First-principles data

GaIn5P6 in P3m1, No. 156
functional: PET-MAD-S 1.6 (machine-learned potential)
energy of formation: -0.37 eV per atom

Hf4N in Pm-3m, No. 221
functional: MS-PBEl
energy of formation: -0.68 eV per atom

Mg2Si2P3As in C2
functional: HSE06 hybrid DFT
remark: doubtful: it includes the strain energy of another functional's geometry
energy of formation: -0.47 eV per atom

Ru3Ti3GeSi2 in P-62m, No. 189
functional: HSE06 hybrid DFT
remark: doubtful: it includes the strain energy of another functional's geometry
energy of formation: -0.88 eV per atom

BaCuAgO2 in C2/c
functional: r2SCAN meta-GGA
energy of formation: -1.40 eV per atom

KLiF2 in C2/m
functional: DFT-LDA
remark: doubtful: it includes the strain energy of another functional's geometry
energy of formation: -2.92 eV per atom

In2AuNi2 in P3m1, No. 156
functional: r2SCAN meta-GGA
energy of formation: -0.17 eV per atom

RbCsO2Cl in Cm, No. 8
functional: SevenNet-0 (machine-learned potential)
energy of formation: -1.34 eV per atom